compound  symmetry  system  functional  remark  result
Ba$_3$CaGa$_3$  P6$_3$/mmc  $\mathrm{Ga_{i}}$ (q = 0) center, 42-atom cell  r²SCAN  -  density of states within about 0.4 eV of the Fermi level 0.552 states/eV per atom
LiBa$_3$Ta$_2$O$_9$  P$\bar{3}$m1  $\mathrm{Nb_{Ta}}$ center, 1 in 6  r²SCAN+SOC  -  density of states within about 0.4 eV of the Fermi level 0.639 states/eV per atom
Ti$_8$Nb  I4/mmm  -  GGA-PBEsol  -  density of states within about 0.2 eV of the Fermi level 1.603 states/eV per atom
Sc$_2$Mn$_3$Al  R$\bar{3}$m  -  HSEsol  -  density of states within about 0.4 eV of the Fermi level 0.526 states/eV per atom
CdHg$_{11}$S$_{12}$  Pm  -  WC  doubtful: it includes the strain energy of another functional's geometry  energy of mixing from CdS and HgS in the R3m structure 0.845 meV/atom
WRuCu2Al6  C2  Fe substituting for Cu (14-fold site), 1 in 6  SevenNet-0 (machine-learned potential)  -  substitution energy -0.03 eV
IrAlO4  Cmmm  (100) surface, 6.2 Å film  GGA-PBEsol  -  density of states within about 0.2 eV of the Fermi level 0.449 states/eV per atom
W$_3$SnS$_7$Se  P3m1  $\mathrm{Bi_{S}}$ center (site 7 of 7), 1 in 21  PET-OMAD-S (machine-learned potential)  doubtful: it includes the strain energy of another functional's geometry  substitution energy 2.24 eV
SnGeSeTe(11$\bar{2}$0) surface  R3m  10.5 Å film  GGA-PBEsol  -  ionization potential 4.50 eV
Na3MoO3F3  R3  neutral Na vacancy (site 3 of 3), 30-atom cell  DD-r²SCANH  doubtful: the result may owe much to the strain of another method's geometry  theoretical widest gap near the Fermi level 3.006 eV; theoretical gap between filled and empty levels 2.093 eV
Fe$_4$Co(010) surface  Fmmm  4.0 Å film  HSE  -  density of states within about 0.2 eV of the Fermi level 0.457 states/eV per atom; largest spin moment on one atom 3.144 μB
Ti$_6$Ta$_2$Mo(11$\bar{2}$0) surface  P$\bar{3}$  15.7 Å film  HSE  -  work function 3.45 eV